- monoclinic Br2 I4 Pd1 Tl2 [Pc]: r2SCAN+rVV10 formation energy per atom -0.5 eV atom⁻¹
- orthorhombic F4 Ni1 [Cmce]: r2SCAN+U formation energy per atom -1.4 eV atom⁻¹
- tetragonal Fe3 N1 Ti1 [P4/mmm]: GGA-PBE calculated E_g 0.0 eV
- trigonal As2 Cu1 Li2 Y1 [P3m1]: GGA-PBE average volume per atom 17 A^3/atom